Formula; Space group; Method; Result
CaCuScTe3; #11; HSE06 with spin–orbit coupling; "undoped Seebeck coefficient (best conducting, 300 K) 62 μV/K; undoped Seebeck coefficient (second, 300 K) -367 μV/K"
AlSb (100) deposited on In4Se3 (010); -; r2SCAN+rVV10; interface dipole 0.12 eV
NaAuNpSe3; #63; r2SCAN+rVV10; "field gradient Vzz (Au) -10.3 ×10²¹ V/m²; field gradient's asymmetry (Au) 0.33"
rubidium ferrite; #61; r²SCAN; "magnon bandwidth 176 meV; fastest magnon speed 55 km/s"